* CaMg₇V₆O₁₄ (space group R3̄): r²SCAN+U energy of formation -2.7 eV per atom
* LaTiAg₆ (space group C2/m): DFT (r2SCAN) energy of formation -0.1 eV per atom
* rhombohedral LaAlO3 (space group R-3c): DFT (r2SCAN) energy of formation -3.6 eV per atom [experiment: formation enthalpy -3588 kJ/mol for La2Al2O6, or -3.7185 eV/atom (298 K)]
* Ga₂Ge₇ (space group Cmc2₁): DFT (r2SCAN) energy of formation 0.0 eV per atom
* Y₂ZrGeSe₆ (space group P1̄): HSE06+D3 energy of formation -1.6 eV per atom
* HfNiAs₂ (space group P6̄m2): r²SCAN+rVV10 energy of formation -0.7 eV per atom
* CoGa₂O₅ (space group Pnnm): r²SCAN+U energy of formation -1.5 eV per atom
* Mn₂Ti₃N₃ (space group I4/mmm): DFT (r2SCAN) energy of formation -1.4 eV per atom
* BaLa3As3S (space group P4/nmm): DFT (r2SCAN) energy of formation -2.0 eV per atom
* CoGeMo₂Se₆ (space group P3̄m1): r²SCAN+rVV10 energy of formation -0.4 eV per atom
* Al₆B (space group P3̄m1): DFT (r2SCAN) energy of formation 0.0 eV per atom
* Zn3TeO6 (space group R3): r²SCANh energy of formation -1.5 eV per atom